Simulation summary

HSE06 hybrid DFT run on 4H-carborundum, complex formed by a B-on-C substitution and a Ge-on-Si substitution (BC–GeSi), 4H polytype, charge +1, spin 1, on the hexagonal site of Si and the quasi-cubic site of C, about C1 symmetry, nucleus: B with 3 Si at 1.93 to 2.00 Å and 1 Ge at 2.04 Å, part of the defect and with the most spin (remark: the ground state is unsure; in a test radical the isotropic part was over 25% off the all-electron value) finished: principal ¹¹B hyperfine coupling constant of smallest magnitude = -12.5 MHz, intermediate-magnitude principal value of the ¹¹B hyperfine tensor = 16.3 MHz, ¹¹B hyperfine tensor eigenvalue of largest magnitude = 19.6 MHz, core spin-polarisation contribution to the ¹¹B Fermi contact term = -26.8 MHz
DFT (PBEsol) run on single adatom of In at a step of type A (square microfacet) on Ir(111) finished: adsorption energy difference between the foot of the step and the terrace (step minus terrace, negative if the step is favored) = -1.190 eV
BEEF-vdW on rev-vdW-DF2 geometries run on clean RuAl(110) surface, ordered monolayer of the phosphonic acid C18H39O3P (R-PO(OH)2 → RPO3H* + ½ H2, R = octadecyl), 3.19 molecules per square nanometre, with 2 in the computational cell (remark: this kind of calculation missed its lab check; r2SCAN+rVV10's magnetism here may be an artefact; such changes were mostly too negative) finished: work function shift ΔΦ on coating = -1.46 eV
DD-PBE0 on HSE06 geometries run on ferroelectric orthorhombic hafnium dioxide, Sc-on-Hf substitution (ScHf), charge +1, spin 1, about C1 symmetry, nucleus: Hf with 7 O at 2.02 to 2.25 Å, 2.25 Å from the atom with the most spin (remark: a lower, rearranged state exists; the electron may be partly the host's own) finished: site spin magnetisation (Voronoi-cell integration) = -0.012 electrons
LAK on r2SCAN geometries run on amorphous multicomponent oxide with In, Ga and Zn cations in a mole ratio of 10:1:1, O atom (bonded to 3 In; 3.61 Å from the defect) at an O vacancy (charge 0; the missing O was bonded to 3 In; nearest metals In at 2.1 Å, In at 2.2 Å, In at 2.8 Å, In at 3.6 Å and In at 3.6 Å) (remark: such values missed their lab check; a learned potential made the glass; it may ionize in a larger cell; includes a lasting rearrangement of the glass) finished: ¹⁷O quadrupolar coupling constant C_Q = 4.66 MHz
rev-vdW-DF2 run on cyclo[CH(SiH3)CHCHCHCH]* → cyclo[CH(SiH2)CHCHCHCH]* + H* on Si/Ti-terminated Ti5Si3(0001) (remark: not checked against measurements; the program warned about an electronic state) finished: energy change of the surface reaction, each species adsorbed on its own = -1.32 eV
r2SCAN meta-GGA run on amorphous ternary oxide containing gallium and zinc in a mole ratio of 1 to 5, 12 O atoms (those within 4 Å of the defect) at an O vacancy (charge 0; the missing O was bonded to 4 Zn; nearest metals Zn at 1.5 Å, Zn at 1.8 Å, Zn at 1.9 Å, Zn at 2.5 Å and Zn at 3.3 Å) (remark: not checked against measurements; a learned potential made the glass) finished: mean initial-state ΔE_B(O 1s) relative to the same atoms with no defect = 0.11 eV
HSE06 hybrid DFT run on N vacancy near the pseudomorphic Al0.5Ga0.5N/GaN(0001) interface, Al0.5Ga0.5N side of interface 1, which is the Ga-polar (0001) face of GaN, 6.0 Å in, 2 Al + 2 Ga nearest neighbours (remark: one site in one model; a metastable level; this method missed its lab check) finished: (+2/+1) charge transition level above the VBM of Al0.5Ga0.5N = 0.83 eV, conduction band minimum of Al0.5Ga0.5N minus the (+2/+1) charge transition level = 3.32 eV
rev-vdW-DF2 run on atomic Cl adsorbed on Si-terminated IrSi(011) (axes b < a < c) precovered with 19.1 Ir per nm², in-plane cell area 1.57 nm² (remark: this method missed its lab check on clean surfaces) finished: chemisorption or physisorption energy (negative if bound) = -3.36 eV, ΔΔE_ads vs. clean surface (positive = weaker binding) = 0.28 eV
r2SCAN+rVV10//rev-vdW-DF2 run on CH3OH on the (211) surface of rhodium precovered with 5.6 chlorine atoms per nm², in-plane cell area 1.07 nm² (remark: the same calculation in rev-vdW-DF2 missed its lab check on clean surfaces; the slab's lower magnetic state isn't used) finished: chemisorption or physisorption energy (negative if bound) = -0.94 eV, ΔΔE_ads vs. clean surface (positive = weaker binding) = 0.04 eV
B3LYP-D4/C-PCM run on third intermediate in the aqueous cleavage of the Ge-O bond of GeF3-OSiH3 (a cluster model of SiGe's oxide) by acid hydrolysis with H3O⁺, 3 further explicit waters, etchant at 1 mol/L, associative path; at this point: adduct finished: Ge-O bond distance (bond to the leaving group) = 1.941 Å
r2SCAN meta-GGA run on amorphous Ga-Zn oxide (Ga:Zn = 1:1), Zn atom (bonded to 4 O; 3.16 Å from the defect) at interstitial H (charge -1; as a hydroxyl; nearest metals Zn at 2.2 Å, Zn at 2.3 Å, Zn at 2.4 Å, Zn at 2.5 Å and Zn at 2.8 Å) (remark: not checked against measurements; a learned potential made the glass; metals trap two of the electrons; includes a lasting rearrangement of the glass; without the cell's charged background, about 0.2 eV higher per unit of positive charge; with the core hole its sign may differ) finished: initial-state Zn 1s core-level shift (CLS) from the mean Zn binding energy in the defect-free film = -0.03 eV, initial-state ΔBE(Zn 1s) vs. the same atom without the defect = 0.72 eV